{"formula": "GaMn4Ti3", "sg": "P4/mmm", "xc": "r2SCAN meta-GGA", "mean Ti Bader volume [Å3]": 11.3, "mean Mn Bader volume [Å3]": 16.6, "mean Ga Bader volume [Å3]": 16.2}
{"formula": "AcB2O4Br", "sg": "P-1", "xc": "r2SCAN meta-GGA", "mean Ac Bader volume [Å3]": 21.6, "mean B Bader volume [Å3]": 1.5, "mean O Bader volume [Å3]": 14.8, "mean Br Bader volume [Å3]": 35.8}
{"formula": "F8K2Ni3", "sg": "C2/m", "xc": "r2SCAN+U", "mean K Bader volume [Å3]": 19.6, "mean Ni Bader volume [Å3]": 9.1, "mean F Bader volume [Å3]": 14.8}
{"formula": "HoPtBi", "sg": "F-43m", "xc": "r2SCAN meta-GGA", "mean Ho Bader volume [Å3]": 16.9, "mean Pt Bader volume [Å3]": 27.3, "mean Bi Bader volume [Å3]": 29.9}